{"formula": "WPt2Cu", "sg": "#123", "xc": "r²SCAN", "density of states within about 0.2 eV of the Fermi energy [states/eV per atom]": 0.426, "average Fermi velocity [10⁵ m/s]": 6.134}
{"formula": "SnGe8C(11-20) surface", "sg": "#160", "case": "3.9 Å film", "xc": "r²SCAN", "density of states within about 0.2 eV of the Fermi energy [states/eV per atom]": 0.249}
{"formula": "Ni2HfSi", "sg": "Pmma", "case": "(001) surface, 18.1 Å film", "xc": "GGA-PBEsol", "density of states within about 0.2 eV of the Fermi energy [states/eV per atom]": 0.694}
{"formula": "FeCoSi(010) surface", "sg": "#62", "case": "5.6 Å film", "xc": "vdW-DF2", "density of states within about 0.2 eV of the Fermi energy [states/eV per atom]": 0.932, "DOS spin polarization near EF [%]": -32.03, "maximum site-projected spin moment [μ_B]": 2.247}
{"formula": "TaSn2S6", "sg": "#12", "case": "sheet, 2 layers", "xc": "BEEF-vdW", "density of states within about 0.2 eV of the Fermi energy [states/eV per atom]": 0.188}
{"formula": "Ca2Rh6B(111) surface", "sg": "#225", "case": "18.7 Å film", "xc": "r²SCAN", "density of states within about 0.2 eV of the Fermi energy [states/eV per atom]": 0.708}
{"formula": "Co6BSn2(111) surface", "sg": "#225", "case": "17.2 Å film", "xc": "r²SCAN", "remark": "doubtful", "density of states within about 0.2 eV of the Fermi energy [states/eV per atom]": 0.447, "DOS spin polarization near EF [%]": -18.54, "maximum site-projected spin moment [μ_B]": 1.666}
{"formula": "Hf2NiP", "sg": "P21/m", "case": "(010) surface, 5.3 Å film", "xc": "r²SCAN", "density of states within about 0.2 eV of the Fermi energy [states/eV per atom]": 0.994}
{"formula": "Ca3Pd2Au", "sg": "#123", "xc": "HSE12", "remark": "doubtful", "density of states within about 0.2 eV of the Fermi energy [states/eV per atom]": 0.315}
{"formula": "Pt2Al(100) surface", "sg": "#62", "case": "8.1 Å film", "xc": "HSE", "density of states within about 0.2 eV of the Fermi energy [states/eV per atom]": 0.313}
{"formula": "ZrMnGe2(100) surface", "sg": "#129", "case": "11.2 Å film", "xc": "HSE", "density of states within about 0.2 eV of the Fermi energy [states/eV per atom]": 0.339, "maximum site-projected spin moment [μ_B]": 4.145}
{"formula": "ScIrCoGa(110) surface", "sg": "#216", "case": "8.6 Å film", "xc": "LDA", "density of states within about 0.2 eV of the Fermi energy [states/eV per atom]": 0.723}